Calculated properties

HSEsol run on infinite-layer LaNiO2, under 5 GPa pressure finished: density of states within about 0.2 eV of the Fermi level = 0.076 states/eV per atom, spin polarisation near the Fermi level = 74.88 %, largest spin moment on one atom = 0.973 μB